First-principles data

Within r2SCAN ΔSCF on r2SCAN+rVV10 geometries, a surface Ge atom (bonded to 3 Ge, and to As of the adsorbate; 0.7 Å below the adsorbate-free surface's top heavy atom) beside intact adsorbed AsH3 on clean Ge(100)-p(2×2) with buckled dimers (0.78 nm⁻² coverage) (remark: its lab check passed, but had no case like this; a 3p hole stands in for the 3d one; at best metastable, as a reacted form is lower) is found to have a Ge 3d5/2 BE (vs. E_vac of the adsorbate-free surface, one-point calibration to experiment) of 34.15 eV, a germanium 3d5/2 core-electron binding energy shift (ΔCEBE) from the same level in the substrate of 0.35 eV, a Ge 3d5/2 initial-state shift vs. the substrate line of 0.23 eV and a relaxation contribution to the Ge 3d5/2 chemical shift with respect to the substrate peak of 0.12 eV.